Computed values

Compound & Symmetry & Case & Method & Computed band gap [eV] \\
\hline
Zr$_2$CrWTa$_4$C$_8$ & P$\bar{1}$, No. 2 & (001)-plane biaxial strain: +3% & PBEsol+DMFT & 0.00 \\
ordered Ge$_{0.75}$Si$_{0.25}$ & P2$_1$/m, No. 11 & (001)-plane biaxial strain: +2% & HSE06 & 0.42 \\